When a film of lanthanum niobate (221̄) [C2/c] on strontium molybdate (112) [I4₁/a] is calculated with r2SCAN+rVV10 with HSE06 band edges, the VBM of LaNbO₄ relative to SrMoO₄ is 0.69 eV and the CBM of LaNbO₄ relative to SrMoO₄ is 0.77 eV. We ran r2SCAN+rVV10 with HSE06 band edges on P-3m1 SrMg2Sb2(0001) on P-1 HfZrO4(110) [baddeleyite (110)] and found that its VBM of SrMg₂Sb₂ relative to HfZrO₄ is 3.86 eV and its CBM of SrMg₂Sb₂ relative to HfZrO₄ is -0.21 eV. When a film of tungsten diselenide (0001) [P6₃/mmc] on strontium fluoride (110) [Fm3̄m] is calculated with r2SCAN+rVV10 with HSE06 band edges, the VBM of WSe₂ relative to SrF₂ is 3.70 eV and the CBM of WSe₂ relative to SrF₂ is -3.96 eV. When a film of Si₃Ge(112) [P4̄m2] [diamond structure (110)] on AlInP₂(100) [P4̄m2] [zincblende (110)], fit 2 is calculated with r2SCAN+rVV10 with HSE06 band edges (remark: not checked against measurements), the VBM of Si₃Ge relative to AlInP₂ is 0.80 eV and the CBM of Si₃Ge relative to AlInP₂ is -0.56 eV. We ran r2SCAN+rVV10 with HSE06 band edges on Fddd Ag2SeO4(011) on Pbcn CaB2O4(001) and found that its VBM of Ag₂SeO₄ relative to CaB₂O₄ is 0.22 eV and its CBM of Ag₂SeO₄ relative to CaB₂O₄ is -4.97 eV. We ran r2SCAN+rVV10 with HSE06 band edges on Fm-3m GeTe(100) on P63/mmc MoTe2(0001) and found that its VBM of GeTe relative to MoTe₂ is 0.77 eV and its CBM of GeTe relative to MoTe₂ is -0.15 eV. We ran r2SCAN+rVV10 with HSE06 band edges on a film of cobalt aluminate (110) [Fd3̄m] on gallium arsenide (110) [F4̄3m] and found that its VBM of CoAl₂O₄ relative to GaAs is -2.22 eV and its CBM of CoAl₂O₄ relative to GaAs is 1.56 eV. We ran r2SCAN+rVV10 with HSE06 band edges on a film of barium magnesium tungstate (110) [Fm3̄m] on Na₃OCl(110) [Pm3̄m] and found that its VBM of Ba₂MgWO₆ relative to Na₃OCl is -2.45 eV and its CBM of Ba₂MgWO₆ relative to Na₃OCl is -1.82 eV. We ran r2SCAN+rVV10 with HSE06 band edges on Fm-3m K2S(111) on P42/mnm GeO2(101) and found that its VBM of K₂S relative to GeO₂ is 2.67 eV and its CBM of K₂S relative to GeO₂ is 2.28 eV. When a film of magnesium germanium arsenide (001) [I4̄2d] on copper(I) iodide (100) [F4̄3m] is calculated with HSE (remark: not checked against measurements), the VBM of MgGeAs₂ relative to CuI is -0.70 eV and the CBM of MgGeAs₂ relative to CuI is -1.72 eV. We ran r2SCAN+rVV10 with HSE06 band edges on a film of lead titanate (100) [P4mm] on ScAl₃N₄(010) [Cm] [wurtzite (11-20)] and found that its VBM of PbTiO₃ relative to ScAl₃N₄ is 0.39 eV and its CBM of PbTiO₃ relative to ScAl₃N₄ is -1.80 eV. We ran r2SCAN+rVV10 with HSE06 band edges on a film of lanthanum gallate (100) [Pnma] on strontium metatantalate (100) [Pnma] and found that its VBM of LaGaO₃ relative to SrTa₂O₆ is 0.40 eV and its CBM of LaGaO₃ relative to SrTa₂O₆ is 1.10 eV. When Pnma SrSnO3(010) on I-43m Li3NbO4(100) is calculated with r2SCAN+rVV10 with HSE06 band edges, the VBM of SrSnO₃ relative to Li₃NbO₄ is 0.50 eV and the CBM of SrSnO₃ relative to Li₃NbO₄ is -1.41 eV. Experiment gives the interface of Ge with AlAs a valence band offset of 0.95 eV (in size, photoemission). When a film of germanium(110) [Fd3̄m] on aluminum arsenide (110) [F4̄3m] is calculated with r2SCAN+rVV10, the VBM of Ge relative to AlAs is 1.18 eV. When a film of strontium fluoride (111) [Fm3̄m] on calcium selenide (100) [Fm3̄m] is calculated with r2SCAN+rVV10 with HSE06 band edges, the VBM of SrF₂ relative to CaSe is -5.17 eV and the CBM of SrF₂ relative to CaSe is 1.05 eV. When a film of calcium cyanamide (011̄2) [R3̄m] on silver(III) oxide (010) [Fdd2] is calculated with r2SCAN+rVV10 with HSE06 band edges, the VBM of CaCN₂ relative to Ag₂O₃ is 0.63 eV and the CBM of CaCN₂ relative to Ag₂O₃ is 3.79 eV. When a film of lanthanum oxyselenide (0001) [P3̄m1] on barium zirconate (100) [Pm3̄m] is calculated with r2SCAN+rVV10 with HSE06 band edges, the VBM of La₂O₂Se relative to BaZrO₃ is 1.62 eV and the CBM of La₂O₂Se relative to BaZrO₃ is 0.20 eV. When a film of scandium niobate (010) [P2/c] on silver hexafluorotantalate (001) [P4₂/mcm] is calculated with r2SCAN+rVV10 with HSE06 band edges, the VBM of ScNbO₄ relative to AgTaF₆ is 0.84 eV and the CBM of ScNbO₄ relative to AgTaF₆ is 0.78 eV. When a film of aluminum arsenide (110) [F4̄3m] on InGaAs₂(112) [P4̄m2] [zincblende (110)] is calculated with r2SCAN+rVV10 (remark: not checked against measurements), the VBM of AlAs relative to InGaAs₂ is -0.72 eV and the CBM of AlAs relative to InGaAs₂ is 0.71 eV. We ran r2SCAN+rVV10 with HSE06 band edges on a film of scandium chloride (0001) [R3̄] on BaMg₂Sb₂(0001) [P3̄m1] and found that its VBM of ScCl₃ relative to BaMg₂Sb₂ is -4.53 eV and its CBM of ScCl₃ relative to BaMg₂Sb₂ is -0.54 eV. When Pnma SrCaGe(001) on P42/mnm SnO2(100) is calculated with r2SCAN+rVV10 with HSE06 band edges, the VBM of SrCaGe relative to SnO₂ is 3.42 eV and the CBM of SrCaGe relative to SnO₂ is 1.42 eV. When a film of boron phosphide (100) [F4̄3m] on yttrium indium oxide (101̄0) [P6₃cm] is calculated with r2SCAN+rVV10 with HSE06 band edges, the VBM of BP relative to YInO₃ is 3.24 eV and the CBM of BP relative to YInO₃ is 1.61 eV. When a film of cadmium germanium arsenide (110) [I4̄2d] on indium phosphide (110) [F4̄3m] is calculated with HSE (remark: not checked against measurements), the VBM of CdGeAs₂ relative to InP is 0.45 eV and the CBM of CdGeAs₂ relative to InP is -0.48 eV. When a film of AlInAs₂(001) [P4̄m2] [zincblende (100)] on lithium phosphate (101) [Pnma] is calculated with r2SCAN+rVV10 with HSE06 band edges, the VBM of AlInAs₂ relative to Li₃PO₄ is 3.94 eV and the CBM of AlInAs₂ relative to Li₃PO₄ is -2.63 eV.